We ran HSE06 on the AgAl3(001) surface [P4/nmm] (15.8 Å thick layer) (remark: doubtful: it includes the strain energy of another functional's geometry) and found that its surface formation energy is 1.16 J m⁻².
When the Nb2RhCo2(100) surface [P4/mbm] (10.1 Å thick layer) is calculated with r²SCAN, the mean distance to the closest neighbouring atom is 2.470 Å, the slab thickness between the outermost nuclei is 8.643 Å and the closest atom–atom distance is 2.386 Å.
When 1T-VSe2 is calculated with LDA, the DOS within ~0.4 eV of E_F is 0.735 states/eV per atom, the spin polarization near E_F is 7.76 % and the maximum atom-resolved spin moment is 0.494 Bohr magnetons.
We ran LDA on Zr substituting for Ti (site 2 of 2) in Ti2MoAl5 [P4/mmm] (1 in 8) (remark: doubtful: it includes the strain energy of another functional's geometry) and found that its ΔE_sub is 0.10 eV.
We ran PBEsol on the Ti3Nb(010) surface [Amm2] (7.9 Å thick layer) and found that its DOS within ~0.2 eV of E_F is 1.420 states/eV per atom.
When Mn3WFe2B4 [Amm2] is calculated with PBEsol, the magnetization M is 0.81 μB per atom.
When a neutral v_{V} center (site 1 of 7) in V13Pd3 [Amm2] (periodic cell with 32 atoms) is calculated with vdW-DF3-opt1, the DOS within ~0.4 eV of E_F is 1.141 states/eV per atom.
When a Sn_{Al} center in YAlGeO5 [Pbam] (substitution level 1/4) is calculated with WC, the theoretical widest DOS gap near the Fermi level E_F is 3.319 eV and the theoretical gap between the highest occupied and lowest unoccupied levels is 0.000 eV.
We ran r²SCAN on a Ba_{La} center in LaIr3Pt2 [P6/mmm] (substitution level 1/6) and found that its DOS within ~0.4 eV of E_F is 0.800 states/eV per atom.
When a Mn_{Mg} center (site 3 of 3) in Mg5Ag6Al [C2/m] (substitution level 1/10) is calculated with PBEsol, the DOS within ~0.4 eV of E_F is 0.321 states/eV per atom, the spin polarization near E_F is -17.29 %, the cell spin magnetic moment is 4.247 Bohr magnetons and the maximum atom-resolved spin moment is 4.033 Bohr magnetons.
We ran r2SCAN+SOC on MoB [I41/amd] and found that its DOS within ~0.2 eV of E_F is 0.321 states/eV per atom.
We ran r2SCAN+rVV10 on an Au_{Pd} center (site 1 of 2) in TiAl3-type Pd3In [I4/mmm] (substitution level 1/24) and found that its ΔE_sub is 0.08 eV.